First-principles data

formula  case  theory  remark  ε(+1/-1) − E_VBM, Si [eV]  depth of the (+1/-1) transition level below the Si conduction band edge [eV]  defect level (+1/-1) above EV of a-SiO₂ [eV]  conduction band minimum of amorphous SiO₂ minus the (+1/-1) charge transition level [eV]
interstitial H near the interface of SiO2 on Si(110)  2.2 Å into the Si from interface 1, bonded to 2 Si at charge +1, bonded to 1 Si at charge -1  HSE06 hybrid DFT  one site in one model; this method missed its lab check  0.93  0.19  4.47  3.00